Computed values

crystal & case & functional & remark & average Bader charge on the cations of cation plane 1, counting inwards from the surface (mean of the two sides) [e] & average Bader charge on the cations of cation plane 2, counting inwards from the surface (mean of the two sides) [e] & average Bader charge on the cations of cation plane 3, counting inwards from the surface (mean of the two sides) [e] \\
\hline
freestanding Hf$_{0.5}$Zr$_{0.5}$O$_{2}$ membrane with (100) faces and 6 cation layers, derived from the antipolar orthorhombic Pbca polymorph & indexed on a 10.0 × 5.2 × 5.1 Å cell, Hf and Zr in alternate planes, with 2 NH3 taken up on each face per 27 Å² cell & r²SCAN+rVV10 & not checked against measurements & 2.61 & 2.66 & 2.67 \\